First-principles data

SnC5Si2 (P3m1) / PET-OMat-S (machine-learned potential) / average volume per atom 11.0 Å³/atom
HfTi2VO8 (P-4m2) / PBEsol / average volume per atom 11.7 Å³/atom
CeBiSe2Cl2 (P4mm) / TPSS / D(E) averaged from about 0.2 eV below to about 0.2 eV above EF 1.252 states/eV per atom / spin polarisation of the electronic states near the Fermi level 88.89 % / largest single-site spin moment (m_max) 0.858 μ_B
Ba2Ge2S3Se3 (C2/m) / SCAN (remark: doubtful: it includes the strain energy of another functional's geometry) / formation energy per atom -0.94 eV atom⁻¹
alpha-Fe / SevenNet-l3i5 (machine-learned potential) / G_VRH 56.67 GPa / aggregate Young's modulus Y (VRH) 143.7 GPa / elastic constant C11 134.7 GPa / elastic constant C12 87.28 GPa / elastic constant C44 100.2 GPa; vs experiment: shear modulus 81.4 GPa (293 K), Young's modulus 197 GPa (refined iron), C11 230 GPa (single crystal, 300 K), C12 141 GPa (α, single crystal), C44 117 GPa (298 K, ambient conditions)
Cu3VSeS3 (R3m), +2.25% biaxial strain in the (0001) plane / PBE0 / calculated Eg 2.78 eV
CdZnTe2 (P3m1) / HSE06 / calculated Eg 1.68 eV
ScPdZn (Cmcm) / AM05 (remark: doubtful: it includes the strain energy of another functional's geometry) / formation energy per atom -0.71 eV atom⁻¹
WTiO4 (Cmmm) / r²SCAN / D(E) averaged from about 0.2 eV below to about 0.2 eV above EF 0.619 states/eV per atom
TiSn3S4Se4 (C2/m), +1% biaxial strain in the (010) plane / PBEsol / D(E) averaged from about 0.4 eV below to about 0.4 eV above EF 0.308 states/eV per atom / total energy per atom referenced to zero strain 1.018 meV per atom / direction-averaged in-plane stress σip (positive for tension) 0.692 GPa
Zr2GeSiO8 (Cmm2) / SevenNet-l3i5 (machine-learned potential) / lowest zone-center optical phonon frequency (negative if imaginary) 101.0 cm-1
HfSiO4 (Cmmm) / PBEsol / density 7.414 g/cc / mean nearest-neighbor separation 1.848 Å / a-axis lattice constant 6.329 Å / unit cell dimension b 6.501 Å / c 2.945 Å / ⟨dNN⟩ (Hf site, 6-fold coordination) 2.049 Å; vs experiment: HfSiO4 (phase not stated): density 6.97 g/cm³
Pb2NbRuO6 (P4/mmm), -2.25% biaxial strain in the (001) plane, other dimensions held / MACE-MPA-0 (machine-learned potential) / total energy per atom referenced to zero strain 17.32 meV per atom / direction-averaged in-plane stress σip (positive for tension) -9.720 GPa
KScO2 (R-3m), +0.8% biaxial strain in the (0001) plane / PBE (remark: without LO-TO splitting) / highest Γ-point phonon frequency 499 cm-1
ZrVTa2Ti2C6 (P3m1), -3% biaxial strain in the (0001) plane / rSCAN (remark: doubtful: it includes the strain energy of another functional's geometry) / total energy per atom referenced to zero strain 53.36 meV per atom
Cu5Sn3 (P-6m2) / r²SCAN (remark: doubtful: it includes the strain energy of another functional's geometry) / formation energy per atom 0.19 eV atom⁻¹
FeMn2CGa (P4/mmm) / PET-OMat-S (machine-learned potential) / bulk modulus 140 GPa
Ga3ScO6 (Cm), -2.4% biaxial strain in the (001) plane / PBE / average volume per atom 11.3 Å³/atom
VSe2, 2D form / PBE / electron affinity (EA) 5.31 eV
Ba2Y2Mn4O11 (Cmmm) / PBE+U / average volume per atom 12.8 Å³/atom
Ti2MoN3 (Immm) / LDA / D(E) averaged from about 0.2 eV below to about 0.2 eV above EF 0.453 states/eV per atom
RuCu2 (Fm-3m), on the lattice of CoCu2 / r²SCAN / mean magnitude of the group velocity on the Fermi surface 2.923 10⁵ m/s / largest single-site spin moment (m_max) 1.511 μ_B
TiVO4 (I-4m2), +1% uniaxial strain along [001] / CHGNet 0.3.0 (machine-learned potential) / average volume per atom 11.7 Å³/atom
Li2MnO2F (Cc), +1% biaxial strain in the (001) plane / PBEsol / calculated Eg 0.27 eV
W2MoSi4Ge2 (C2), -3.6% biaxial strain in the (001) plane / PBEsol (remark: doubtful: the gap is so narrow that the bands may be crossed or inverted) / calculated minimum direct band gap 0.523 eV
Ga3AlP2As2 (Amm2), +1.2% uniaxial strain along [010] / PBEsol+D3(BJ) (remark: doubtful: it includes the strain energy of another functional's geometry) / total energy per atom referenced to zero strain 4.238 meV per atom
CdHgSSe (P3m1) / r²SCAN / calculated Eg 0.22 eV
HfSe2, 2D form / SevenNet-l3i5 (machine-learned potential) / average two-dimensional elastic modulus E2D 53.07 N/m
HfMoN2 (P-6m2), at 3 GPa / MACE-MPA-0 (machine-learned potential) (remark: without LO-TO splitting) / highest Γ-point phonon frequency 449 cm-1
Ga3PAsSb (Imm2) / WC+SOC / calculated Eg 0.00 eV
MnO (R-3m), -2% biaxial strain in the (0001) plane / PBE / εzz (z normal to the (0001) plane) 2.139 %
Sn3GeSi2N8 (Pm), -2% uniaxial strain along [001] / PBE / total energy per atom referenced to zero strain 2.414 meV per atom / uniaxial stress σ (positive in tension) -2.648 GPa